DFT results

With r²SCAN+rVV10//rev-vdW-DF2, we obtain for the reaction Ru(cymene)(tmm)* → Ru(tmm)* + cymene* on Ru(0001) precovered with 7.5 O per nm² (1.59 nm² cell, cymene: p-cymene, tmm: trimethylenemethane) (remark: the same calculation in rev-vdW-DF2 missed its lab check on clean surfaces' barriers; the path may rise further; any barrier to entering the layer is left out; only an estimate, as no saddle converged) an energy of the transition state relative to the gas-phase reactant of -0.29 eV. With RPBE//rev-vdW-DF2, we obtain for HCl(ads) → Cl(ads) + H(ads) on Mo(321) with 7.2 Cl atoms per nm² preadsorbed (lateral cell area: 1.11 nm²) (remark: the saddle has no imaginary mode on a rigid slab; any barrier to entering the layer is left out; the saddle is mainly another motion than the bond's breaking) an energy of the transition state relative to the gas-phase reactant of 0.26 eV. Calculations on the surface reaction Rh(MeNC(Me)NMe)(CO)2(a) → Rh(CH3NC(CH3)NCH2)(CO)2(a) + H(a) on Rh(111) with a preadsorbed B density of 23.5 nm⁻² (1.57 nm² cell, Me-amd: N,N'-dimethylacetamidinate) with RPBE//rev-vdW-DF2 (remark: the layer has a lower arrangement that the search missed; the surface itself rearranges; the search may have missed a lower arrangement of the layer) yield an energy of the transition state relative to the gas-phase reactant of 0.63 eV.